Relaxed structures from a DFT study of P on As's site at the As core of the 90° Shockley partial in GaAs (F-43m)

They can include metastable forms and reference structures, such as a clean host or a free molecule. Learned potentials proposed many of the starting structures, and made any amorphous part.

The defect in the dipole's cell (As287Ga288P, charge -3, net moment 1 μB), relaxed in r2SCAN:
576
Lattice="19.6274 -19.6999 0.0151 21.968 19.6999 -0.0305 0 0 16.0337" pbc="T T T"
As 20.425 -16.833 0.013
Ga 22.712 -15.999 0.012
As 15.653 -13.569 0.009
As 22.617 -13.541 0.007
Ga 17.972 -12.734 0.01
As 10.974 -10.285 0.014
As 17.957 -10.269 0.007
Ga 20.277 -9.445 0.004
As 20.319 -6.985 0.005
Ga 22.637 -6.154 0
Ga 29.499 -6.195 0.001
Ga 8.601 -6.121 0.014
As 29.562 -3.763 -0.001
As 36.236 -3.787 0.025
As 8.511 -3.662 0.016
As 22.755 -3.699 0.002
Ga 3.82 -2.867 0.013
Ga 18.19 -2.877 0
Ga 25.075 -2.862 -0.006
As 38.201 -0.45 -0.01
As 18.526 -0.431 0
As 25.35 -0.412 -0.006
Ga 35.835 0.28 0.035
Ga 1.126 0.408 0.024
As 35.392 2.751 -0.007
As 21.133 2.864 -0.004
As 28.102 2.851 -0.001
Ga 30.519 3.596 0.029
Ga 23.466 3.699 -0.002
Ga 37.692 3.662 -0.018
Ga 16.639 3.751 -0.003
As 30.573 6.091 0.013
As 16.71 6.185 -0.003
As 23.58 6.157 -0.005
Ga 32.922 6.909 -0.009
Ga 19.005 6.99 -0.008
Ga 25.912 6.975 0
As 19.027 9.434 -0.007
As 25.948 9.437 -0.006
Ga 14.431 10.228 0.007
Ga 21.324 10.262 -0.012
Ga 28.276 10.257 0.002
As 14.405 12.658 0.031
As 21.288 12.714 -0.016
As 28.252 12.723 -0.011
Ga 16.687 13.487 0
Ga 23.588 13.541 -0.017
As 23.488 15.994 -0.023
Ga 18.851 16.799 -0.013
Ga 31.851 -2.95 0.063
As 32.228 -0.567 0.109
As 3.469 -0.416 0.08
Ga 7.917 0.401 0.056
Ga 13.886 0.621 0.27
Ga 11.643 0.614 1.304
Ga 12.18 -6.06 1.941
As 12.243 -3.574 1.851
As 28.746 -0.46 1.945
As 10.965 2.937 1.894
Ga 8.703 7.028 1.941
As 16.962 -16.838 2.008
Ga 19.26 -16.001 2.014
As 19.159 -13.544 2.011
As 26.045 -13.498 1.986
Ga 14.453 -12.771 2.015
Ga 21.463 -12.72 2.008
As 14.461 -10.28 2.007
As 21.434 -10.264 2.006
As 28.311 -10.241 1.982
Ga 30.623 -9.478 1.99
Ga 9.819 -9.407 2.022
Ga 16.792 -9.446 2.014
Ga 23.737 -9.43 2.005
As 30.62 -7.055 1.991
As 16.837 -6.975 2.018
As 23.769 -6.98 2.003
As 9.832 -6.909 2.012
Ga 19.174 -6.16 2.012
Ga 26.076 -6.164 1.995
As 5.037 -3.67 2.025
As 19.301 -3.699 2.02
As 26.17 -3.714 1.993
Ga 21.64 -2.864 2.009
Ga 28.478 -2.908 1.988
Ga 35.135 -2.87 2.021
Ga 14.685 -2.815 1.979
As 34.648 -0.497 1.991
As 21.917 -0.413 2.018
Ga 17.497 0.405 2.033
Ga 24.252 0.43 1.997
Ga 39.308 0.407 1.978
As 31.7 2.727 2.045
As 4.237 2.874 2.001
As 17.711 2.863 2.002
As 24.607 2.875 2.007
Ga 34.146 3.514 1.999
Ga 20.015 3.692 2.005
Ga 26.982 3.681 2.016
Ga 6.489 3.76 1.96
Ga 13.207 3.828 1.965
As 34.093 6.037 1.991
As 20.127 6.148 1.997
As 27.074 6.149 2.007
As 13.267 6.246 1.994
Ga 29.432 6.933 2.028
Ga 15.573 6.992 2
Ga 22.437 6.983 2
As 15.583 9.424 2.005
As 22.475 9.441 1.995
As 29.461 9.425 2.006
Ga 17.876 10.24 1.999
Ga 24.79 10.271 1.997
As 17.844 12.679 1.998
As 24.768 12.731 1.991
Ga 20.124 13.524 1.99
Ga 27.085 13.569 1.996
As 20.027 15.97 1.982
Ga 22.3 16.811 1.981
As 21.999 19.268 1.988
Ga 32.897 -6.214 2.057
As 32.881 -3.788 2.108
Ga 7.354 -2.791 2.063
As 15.206 -0.402 2.06
Ga 31.12 0.282 2.121
Ga 4.662 0.425 2.067
As 7.046 -0.336 2.203
As 11.752 -0.362 3.632
Ga 11.194 -2.753 3.912
Ga 27.679 0.381 3.937
Ga 35.906 0.368 3.854
Ga 9.854 3.813 3.924
As 9.845 6.245 3.938
As 20.431 -16.827 4.021
Ga 22.721 -15.996 4.022
As 15.679 -13.55 4.015
As 22.615 -13.543 4.014
Ga 17.993 -12.724 4.015
Ga 24.905 -12.715 4.006
As 10.98 -10.278 4.021
As 17.971 -10.263 4.013
As 24.867 -10.269 4.005
Ga 27.164 -9.461 3.992
Ga 13.302 -9.403 4.003
Ga 20.288 -9.442 4.011
As 20.33 -6.984 4.011
As 27.168 -7.031 3.999
As 13.324 -6.909 3.982
Ga 29.478 -6.303 3.993
Ga 22.645 -6.151 4.007
Ga 15.68 -6.117 4.021
Ga 8.679 -6.008 4.023
As 29.482 -3.895 3.977
As 36.262 -3.763 4.002
As 22.768 -3.697 4.007
As 15.776 -3.649 4.032
As 8.707 -3.497 4.03
Ga 3.798 -2.876 4.019
Ga 18.159 -2.856 4.023
Ga 25.088 -2.87 3.999
As 3.466 -0.42 4.022
As 25.354 -0.419 3.996
As 38.247 -0.433 3.99
Ga 1.147 0.418 4.005
Ga 14.05 0.396 4.047
As 28.147 2.819 4.016
As 35.439 2.819 3.996
As 14.277 2.872 3.954
As 21.14 2.868 4.011
As 7.571 3.004 3.991
Ga 16.574 3.682 3.997
Ga 23.473 3.705 4.008
Ga 37.743 3.687 3.982
As 16.679 6.135 4
As 30.599 6.062 4.042
As 23.59 6.167 4.003
Ga 32.94 6.919 3.996
Ga 12.136 7.034 3.996
Ga 18.981 6.957 4
Ga 25.922 6.993 4.004
As 19.016 9.406 3.997
As 12.132 9.459 3.999
As 25.97 9.463 3.999
Ga 14.441 10.226 4.008
Ga 21.312 10.249 3.998
Ga 28.305 10.298 4.001
As 14.425 12.652 4.02
As 21.283 12.701 3.993
As 28.312 12.785 3.994
Ga 16.7 13.5 4
Ga 23.58 13.532 3.993
As 23.475 15.985 3.988
Ga 18.882 16.811 3.988
Ga 31.714 -3.021 4.127
As 18.499 -0.411 4.089
Ga 20.841 0.417 4.05
Ga 30.593 3.552 4.064
Ga 8.076 0.616 4.29
As 31.231 -0.62 4.564
Ga 10.313 0.607 5.328
As 28.954 -0.593 5.774
As 34.907 -0.464 5.891
As 10.937 2.933 5.905
As 16.965 -16.83 6.029
Ga 19.267 -16 6.03
As 19.162 -13.541 6.025
As 26.042 -13.496 6.025
Ga 14.503 -12.719 6.018
Ga 21.466 -12.721 6.022
As 21.435 -10.263 6.018
As 14.484 -10.245 6.006
As 28.313 -10.245 5.997
Ga 30.616 -9.457 6.02
Ga 9.82 -9.406 6.024
Ga 16.814 -9.431 6.016
Ga 23.737 -9.432 6.009
As 16.856 -6.969 6.011
As 23.769 -6.983 6.012
As 30.615 -7.031 6.022
As 9.831 -6.91 6.026
Ga 32.92 -6.267 6.044
Ga 19.191 -6.155 6.015
Ga 26.078 -6.179 6.007
Ga 12.177 -6.06 6.007
As 5.011 -3.697 6.015
As 19.322 -3.7 6.013
As 26.163 -3.734 6.007
As 12.23 -3.57 6.005
Ga 28.474 -2.987 5.97
Ga 21.663 -2.865 6.016
Ga 35.116 -2.928 5.986
Ga 7.316 -2.811 6.014
As 21.989 -0.418 6.029
Ga 24.319 0.429 6.02
Ga 39.344 0.42 5.986
As 4.228 2.88 6.018
As 17.684 2.861 6.011
As 24.62 2.879 6.01
Ga 13.227 3.725 5.968
Ga 20.002 3.685 6.007
Ga 26.988 3.687 5.994
Ga 34.252 3.659 6.015
Ga 6.492 3.763 6.02
As 20.118 6.143 6.006
As 34.153 6.133 6.004
As 13.253 6.174 5.987
As 27.078 6.154 6.006
Ga 8.707 7.017 5.961
Ga 15.554 6.966 6.001
Ga 22.43 6.977 6.003
Ga 29.431 6.952 6.018
As 15.577 9.404 6.007
As 22.471 9.434 6.002
As 29.459 9.438 6.007
Ga 17.874 10.224 5.998
Ga 24.785 10.261 6
As 17.852 12.664 5.99
As 24.758 12.719 5.997
Ga 20.13 13.524 5.998
Ga 27.073 13.55 5.991
As 20.039 15.975 5.992
Ga 22.313 16.821 5.998
As 22.05 19.284 6.004
As 32.893 -3.844 6.078
Ga 14.639 -2.785 6.059
As 6.762 -0.399 6.096
Ga 4.481 0.416 6.063
Ga 17.309 0.416 6.082
As 31.922 2.788 6.088
As 14.918 -0.333 6.202
Ga 32.635 0.39 6.284
As 10.204 -0.386 7.635
Ga 10.819 -2.776 7.913
Ga 27.951 0.406 7.934
Ga 35.95 0.36 7.907
Ga 9.868 3.782 7.926
As 20.429 -16.827 8.042
Ga 22.716 -15.994 8.036
As 15.674 -13.546 8.03
As 22.622 -13.535 8.028
Ga 17.992 -12.72 8.031
Ga 24.903 -12.669 8.018
As 10.982 -10.265 8.033
As 17.969 -10.256 8.026
As 24.882 -10.226 8.016
Ga 13.314 -9.428 8.015
Ga 20.289 -9.435 8.024
Ga 27.187 -9.417 8.002
As 13.357 -6.95 7.99
As 20.332 -6.975 8.024
As 27.215 -6.972 8.012
Ga 29.524 -6.173 8.026
Ga 8.602 -6.12 8.031
Ga 15.705 -6.145 8.018
Ga 22.653 -6.146 8.02
As 36.258 -3.8 7.976
As 8.511 -3.661 8.034
As 15.834 -3.688 8.013
As 22.785 -3.688 8.021
As 29.586 -3.723 8.019
Ga 3.825 -2.866 8.037
Ga 18.195 -2.871 8.02
Ga 25.116 -2.854 8.014
As 18.532 -0.426 8.02
As 25.529 -0.415 7.961
As 38.263 -0.442 7.989
Ga 20.858 0.416 8.011
As 35.439 2.805 8.023
As 7.626 2.885 8.001
As 21.134 2.867 8.011
As 28.192 2.857 7.975
As 14.352 3.004 8.005
Ga 23.468 3.703 8.005
Ga 37.744 3.688 8.015
Ga 16.634 3.754 8.013
As 30.603 6.092 8.016
As 9.838 6.217 7.961
As 16.706 6.188 8.01
As 23.579 6.16 8.008
Ga 32.942 6.937 8.01
Ga 12.134 7.001 7.989
Ga 19.002 6.991 8.009
Ga 25.911 6.976 8.006
As 12.131 9.432 8
As 19.027 9.433 8.008
As 25.948 9.438 8.006
Ga 14.439 10.206 8.013
Ga 21.324 10.263 8.006
Ga 28.275 10.263 8.007
As 14.422 12.632 8.031
As 21.292 12.713 8.005
As 28.251 12.727 8.002
Ga 16.704 13.465 7.988
Ga 23.592 13.542 8.004
As 23.494 15.995 8.003
Ga 18.873 16.794 7.992
Ga 31.916 -3.017 8.146
As 3.482 -0.414 8.113
Ga 1.146 0.416 8.072
Ga 7.915 0.402 8.076
Ga 30.611 3.594 8.051
Ga 13.88 0.621 8.289
As 32.476 -0.629 8.552
Ga 11.64 0.614 9.322
As 34.728 -0.634 9.761
As 12.244 -3.572 9.869
As 10.963 2.936 9.911
As 16.963 -16.837 10.049
Ga 19.264 -15.999 10.047
As 19.159 -13.542 10.036
As 26.045 -13.495 10.006
Ga 14.457 -12.768 10.036
Ga 21.465 -12.716 10.031
As 14.463 -10.278 10.027
As 21.441 -10.259 10.026
As 28.307 -10.239 10.004
Ga 30.612 -9.471 10.018
Ga 9.821 -9.402 10.041
Ga 16.795 -9.444 10.032
Ga 23.745 -9.421 10.024
As 16.842 -6.972 10.037
As 23.785 -6.969 10.023
As 30.609 -7.044 10.029
As 9.833 -6.905 10.031
Ga 19.181 -6.156 10.029
Ga 12.181 -6.058 9.96
Ga 26.095 -6.145 10.018
As 5.038 -3.671 10.047
As 19.314 -3.695 10.035
As 26.208 -3.693 10.019
Ga 35.127 -3.047 9.989
Ga 21.658 -2.858 10.022
Ga 28.526 -2.887 10.039
Ga 14.685 -2.813 9.996
As 21.98 -0.41 10.01
As 28.869 -0.444 10.018
Ga 17.494 0.409 10.046
Ga 24.349 0.421 9.971
Ga 39.27 0.405 10.031
As 4.239 2.875 10.024
As 17.709 2.868 10.016
As 24.626 2.873 9.997
Ga 34.124 3.529 10.025
Ga 20.014 3.697 10.018
Ga 26.998 3.671 9.996
Ga 6.49 3.762 9.981
Ga 13.206 3.826 9.983
As 34.095 6.047 10.01
As 27.081 6.144 10
As 13.267 6.244 10.011
As 20.125 6.152 10.015
Ga 8.701 7.03 9.962
Ga 15.574 6.987 10.016
Ga 22.436 6.984 10.014
Ga 29.43 6.955 10.015
As 15.584 9.417 10.021
As 22.475 9.441 10.013
As 29.459 9.44 10.008
Ga 17.876 10.239 10.012
Ga 24.79 10.269 10.012
As 17.842 12.678 10.007
As 24.768 12.729 10.011
Ga 20.123 13.522 10.007
Ga 27.086 13.567 10.014
As 20.021 15.971 10.002
Ga 22.295 16.813 10.002
As 21.973 19.269 10.018
Ga 32.916 -6.318 10.074
Ga 7.355 -2.792 10.083
As 15.205 -0.401 10.075
Ga 4.668 0.426 10.098
As 31.687 2.763 10.104
As 32.894 -3.917 10.152
As 7.05 -0.336 10.226
Ga 31.195 0.324 10.38
As 11.753 -0.362 11.649
Ga 11.195 -2.753 11.93
Ga 9.855 3.811 11.941
As 20.436 -16.829 12.045
Ga 22.725 -15.992 12.043
As 15.646 -13.587 12.037
As 22.62 -13.537 12.034
Ga 17.969 -12.745 12.038
Ga 24.911 -12.701 12.025
As 10.979 -10.282 12.04
As 17.96 -10.279 12.032
As 24.882 -10.249 12.024
Ga 13.298 -9.407 12.023
Ga 20.281 -9.449 12.029
Ga 27.179 -9.425 12.014
As 20.331 -6.989 12.027
As 27.203 -6.983 12.023
As 13.324 -6.912 12
Ga 29.509 -6.192 12.033
Ga 15.678 -6.119 12.038
Ga 22.648 -6.148 12.024
Ga 8.679 -6.009 12.042
As 29.576 -3.756 12.042
As 36.248 -3.786 12.029
As 15.778 -3.65 12.047
As 22.779 -3.694 12.021
As 8.708 -3.499 12.048
Ga 3.792 -2.878 12.038
Ga 18.161 -2.855 12.033
Ga 25.104 -2.859 12.021
As 38.068 -0.45 11.966
As 3.452 -0.422 12.042
As 25.392 -0.409 12.005
Ga 35.606 0.288 12.016
Ga 1.126 0.412 12.032
Ga 20.859 0.415 12.037
Ga 27.726 0.42 11.999
As 35.357 2.763 12.02
As 14.28 2.872 11.971
As 21.146 2.867 12.016
As 28.117 2.863 12.022
As 7.573 3.002 12.009
Ga 37.69 3.641 12.013
Ga 16.576 3.684 12.015
Ga 23.482 3.698 12.009
As 16.679 6.138 12.02
As 30.571 6.129 12.039
As 9.844 6.242 11.955
As 23.594 6.161 12.011
Ga 32.93 6.913 12.022
Ga 12.135 7.03 12.013
Ga 18.98 6.963 12.018
Ga 25.927 6.984 12.009
As 19.011 9.414 12.018
As 12.131 9.453 12.015
As 25.971 9.455 12.01
Ga 14.446 10.199 12.034
Ga 21.31 10.249 12.016
Ga 28.304 10.297 12.014
As 21.276 12.702 12.014
As 28.312 12.783 12.011
Ga 16.695 13.482 12.016
Ga 23.576 13.53 12.011
As 23.467 15.984 12.008
Ga 18.856 16.811 11.999
Ga 31.846 -2.884 12.129
As 18.511 -0.41 12.09
Ga 14.05 0.396 12.062
Ga 30.519 3.655 12.081
As 14.43 12.614 12.057
P 32.239 -0.589 12.23
Ga 8.082 0.615 12.309
Ga 10.316 0.607 13.347
As 10.94 2.932 13.922
As 16.939 -16.852 14.043
Ga 19.246 -16.014 14.043
As 19.15 -13.553 14.041
As 26.042 -13.496 14.041
Ga 14.441 -12.783 14.038
Ga 21.457 -12.725 14.038
As 14.457 -10.29 14.022
As 21.433 -10.266 14.034
As 28.309 -10.247 14.013
Ga 16.79 -9.458 14.032
Ga 30.609 -9.459 14.03
Ga 9.819 -9.409 14.043
Ga 23.736 -9.426 14.025
As 16.844 -6.99 14.026
As 23.773 -6.974 14.029
As 30.609 -7.036 14.037
As 9.831 -6.912 14.043
Ga 19.179 -6.167 14.028
Ga 12.176 -6.062 14.023
Ga 26.082 -6.15 14.025
As 5.011 -3.702 14.031
As 19.312 -3.709 14.024
As 26.184 -3.701 14.031
As 12.231 -3.572 14.021
Ga 35.132 -2.951 14.047
Ga 21.652 -2.871 14.023
Ga 28.495 -2.885 14.033
Ga 7.315 -2.813 14.03
As 21.967 -0.423 14.028
As 28.776 -0.445 14.011
Ga 24.288 0.43 14.011
Ga 39.225 0.384 13.983
As 4.233 2.878 14.034
As 17.689 2.861 14.025
As 24.603 2.879 14.023
Ga 34.087 3.49 14.042
Ga 13.23 3.723 13.984
Ga 20.009 3.682 14.019
Ga 26.963 3.697 14.026
Ga 6.494 3.763 14.036
As 34.084 6.022 14.023
As 20.122 6.142 14.02
As 13.256 6.171 14.002
As 27.068 6.162 14.024
Ga 8.705 7.016 13.975
Ga 15.556 6.966 14.026
Ga 22.436 6.971 14.017
Ga 29.417 6.967 14.044
As 15.576 9.404 14.041
As 22.472 9.429 14.017
As 29.453 9.448 14.028
Ga 17.869 10.234 14.022
Ga 24.787 10.254 14.015
As 17.836 12.676 14.025
As 24.758 12.713 14.012
Ga 20.116 13.529 14.016
Ga 27.072 13.544 14.009
As 20.013 15.98 14.01
Ga 22.29 16.822 14.011
As 21.975 19.279 14.002
Ga 32.906 -6.267 14.062
As 32.897 -3.866 14.093
Ga 14.641 -2.785 14.073
As 34.699 -0.574 14.087
As 6.762 -0.401 14.11
Ga 31.156 0.234 14.102
Ga 4.482 0.414 14.074
Ga 17.318 0.416 14.089
As 31.653 2.72 14.06
As 14.924 -0.333 14.214
As 10.206 -0.387 15.652
Ga 10.82 -2.777 15.928
Ga 9.87 3.782 15.941
Ga 24.898 -12.676 16.032
As 24.874 -10.234 16.031
Ga 13.303 -9.441 16.028
Ga 27.177 -9.428 16.016
As 13.352 -6.961 16.005
As 27.196 -6.988 16.026
Ga 15.699 -6.152 16.032
As 15.83 -3.693 16.028
Ga 20.848 0.415 16.021
Ga 27.682 0.413 15.989
As 7.629 2.884 16.016
As 14.356 3.003 16.022
As 9.839 6.216 15.974
Ga 12.137 6.999 16.002
As 12.133 9.428 16.007
